Crystal  Symmetry  Case  Method  Remark  Electron effective mass [electron masses]
Sc2Al3BN6  Cm, monoclinic  -  GLLB-SC  -  0.60
InBr  -  sheet  r2SCAN meta-GGA  -  0.31
silver tellurite  C2/m, monoclinic  uniaxial strain ε = -2% along [100]  DFT (PBEsol)  -  1.08
ordered Ge0.5Si0.5O2  P2_1/c, monoclinic  -  DFT (PBE)  -  0.33
ScGaInAlO6  Cm, monoclinic  uniaxial strain ε = +1.6% along [010]  TASK  -  0.41
strontium hafnium sulfide  P3m1, trigonal  -  DFT (PBE)  -  0.90
tin selenide  -  ultrathin sheet, -2% in-plane biaxial strain  DFT (PBEsol)  -  0.09
CsCrF3  C2/m, monoclinic  -  DFT (PBE)  doubtful  2.47
manganese(II) oxide  R-3m, rhombohedral  uniaxial strain ε = +2% along [11-20]  DFT (PBEsol)  -  0.33
HfZrO4  Pc  +3% biaxial strain in the (001) plane  GLLB-SC  doubtful  1.79
ordered HgTe0.5Se0.25S0.25  Cm, monoclinic  keeping the In4Te2SeS lattice  DFT (PBEsol)  doubtful: the gap is so narrow that the bands may be inverted  0.79
thallium metaphosphate  P-42_1c, tetragonal  uniaxial strain ε = -0.5% along [001]  DFT (PBEsol)  -  0.57